DFT results

Formula & Symmetry & observed & Functional & Static dielectric constant \\
\hline
O$_4$SiTi & No. 65 & Ti0.5Si0.5O2 (alloy): static permittivity = 23 (sol-gel film calcined at 600 C, 0.5 kHz to 13 MHz, approximate) & r2SCAN+D3(BJ) & 55.6 \\